Calculated properties

crystal & symmetry & system & method & remark & result \\
\hline
BP$_2$Ti$_6$ (10$\bar{1}$0) & P$\bar{6}$2m & d$_{slab}$ = 11.3 Å & BLYP & doubtful: it includes the strain energy of another functional's geometry & surface energy 1.8 J/m2 \\
reidite (ZrSiO4) & I41/a & Se substituting for Si, 1 in 4 & GAM & doubtful: it includes the strain energy of another functional's geometry & substitution energy 7.6 eV \\
AlCaMg & P$\bar{6}$2m & - & optB86b-vdW & - & density of states within about 0.4 eV of the Fermi level 0.545 states/eV per atom \\
MgPt2AlGa & Fmm2 & - & r2SCAN & doubtful: the k-mesh, or the interpolation on it, may be too coarse & lattice constant a 8.207 Å; lattice constant c 18.82 Å \\
BaPd$_8$Pt$_4$ & C2/m & - & r2SCAN & - & lattice constant a 10.59 Å; lattice constant b 9.183 Å; lattice constant c 5.284 Å \\
TeO2 & Ima2 & (010) surface, 13.1 Å film & LDA & - & electron affinity 4.5 eV \\
TaNb5Mo6 & Immm & (001) surface, 13.5 Å film & PBEsol & - & density of states within about 0.2 eV of the Fermi level 0.853 states/eV per atom \\
CoRuSi$_2$Ti$_2$ (100) & Pmn2$_1$ & d$_{slab}$ = 5.7 Å & r2SCAN & - & mean distance to the nearest neighbour 2.381 Å; distance between the film's outermost nuclei 4.049 Å; shortest distance between two atoms 2.258 Å \\
Ta6PdPt & Pm-3 & - & LDA & - & formation energy -0.3 eV/atom \\
BaO$_{15}$Sr$_4$Ta$_4$ & P3m1 & - & HSE06 & - & formation energy -3.2 eV/atom \\
C$_2$Mo$_2$NbW & P2$_1$ & - & r2SCAN & - & shortest distance between two atoms 2.078 Å \\
Cl$_2$KTl & R$\bar{3}$m & neutral H interstitial (H$_{i}$), 28-atom simulation cell & r2SCAN & - & theoretical widest gap near the Fermi level 2.427 eV; theoretical gap between filled and empty levels 2.427 eV \\